Within r2SCAN, the neutral Si vacancy (V_Si) (site 1 of 7) in Ge2Si7C [R3m] (30-atom supercell) is found to have a maximum host-atom displacement Δr_max of 0.797 Å.

S substituting for F in SrCuF4 [I4/mcm] (1 in 16) was studied in vdW-DF-C09 (remark: doubtful: it includes the strain energy of another functional's geometry), where its substitution energy equals 3.29 eV.